First-principles data

crystal, symmetry, system, functional, remark, "binding energy of interstitial S to the vacancy (positive if they attract, without zero-point energy) [eV]", "binding energy of interstitial S to the vacancy (positive if they attract, with zero-point energy from r2SCAN) [eV]"
Al3Ti, #139, "S trapped at a vacancy of Al, most stable Al vacancy site, S with 4 Ti and 8 Al neighbors", r²SCAN+rVV10 on rescaled r²SCAN geometries, not checked against measurements, 4.73, 4.76